Computed values

ordered Ge0.5Si0.5O2 (110) [C2221], 15.0 Å thick film by MACE-MPA-0 (machine-learned potential) → surface energy 0.92 J/m²
Sn2SeTe [C2/m], (100) surface, 21.3 Å film by LDA → surface energy 0.43 J/m²
rock-salt magnesium sulphide (001) [Fm-3m], 10.4 Å thick film by AM05 → surface energy 0.49 J/m²
C14 ZrOs2 (10-10), 4.5 Å thick film by PBEsol → surface energy 2.97 J/m²